compound  symmetry  method  longitudinal elastic wave velocity of the polycrystalline aggregate [km s⁻¹]  S-wave velocity V_S of the polycrystalline aggregate [km s⁻¹]  Debye characteristic temperature from elastic data [K]
ScSn2SbS6  P1, triclinic  rev-vdW-DF2, from the elastic constants  3.71  2.09  237
perovskite lanthanum yttrium oxide  -  r2SCAN, from the elastic constants  6.21  3.29  441